* HfO2 (space group Pca21), F on O's site: r²SCAN metastable transition level above valence band (+1/0) 4.79 eV, metastable transition level above valence band (0/-1) 4.61 eV